Computed values

- thermal ALD of MoSi2 on Mo/Si-terminated tetragonal MoSi2(110) from MoBr4, then SiHCl3, then H2, doses: 10 Pa for 2 s then 100 Pa for 10 s then 100 Pa for 10 s, with 5 s purges: a mean-field microkinetic model on r²SCAN+rVV10//rev-vdW-DF2 (worse than guessing on published processes) (remark: this model missed its lab check; growth from the precursor alone may be false; some by-products' volatility is assumed; self-limited growth) net Mo atom uptake per ALD cycle at 300 °C 2.4 atoms/nm², net Si atom uptake per ALD cycle at 300 °C 4.7 atoms/nm²